Computed values

| crystal | space group | system | method | work function [eV] |
|---|---|---|---|---|
| MoPt intermetallic | Pmma, orthorhombic | (110)-oriented surface, 7.0 Å thick film | rMS-RPBEl | 4.45 |
| Mg6In2Ga intermetallic | P-62m, hexagonal | (10-10)-oriented surface, 20.8 Å thick film | HSE | 3.94 |
| ZrTe | - | (110) film, about 10 Å thick | r²SCAN | 3.87 |
| CaZn intermetallic | R-3m, rhombohedral | (11-20)-oriented surface, 6.5 Å thick film | GGA-PBEsol | 3.26 |